DFT results

HSE12 gives a (11$\bar{2}$0) slab of Li$_{2}$TlAsI$_{6}$ (film thickness ~11 Å, plane indexed on the ordered lattice) an ionisation energy of 6.64 eV. HSE06 predicts that a (001) film of GeO2 (about 10 Å thick, with Te for the outermost O) has an ionisation energy of 6.07 eV. PBEsol gives the (001) facet of CsTl$_{2}$NbTe$_{4}$ (I$\bar{4}$2m, #121) (9.0-Å-thick slab) an ionisation energy of 5.20 eV. HSE06 predicts that the (11$\bar{2}$0) facet of Ga$_{3}$BN$_{3}$P (P3m1, #156) (7.9-Å-thick slab) has an ionisation energy of 5.47 eV. r2SCAN gives the (100) facet of AgHg$_{2}$BSe$_{4}$ (I$\bar{4}$, #82) (11.5-Å-thick slab) an ionisation energy of 5.66 eV. r2SCAN+D3(BJ) predicts that a free-standing 2D crystal of HfPtSe$_{2}$Te$_{2}$ (Cm, #8) (thickness of 3 layers) (remark: doubtful) has an ionisation energy of 5.04 eV. LDA predicts that the (001) facet of BaSiSe$_{3}$ (C2/m, #12) (21.3-Å-thick slab) has an ionisation energy of 5.16 eV. optB88-vdW predicts that a free-standing 2D crystal of LiInI$_{4}$O$_{12}$ (P$\bar{1}$, #2) (thickness of 2 layers) has an ionisation energy of 7.15 eV.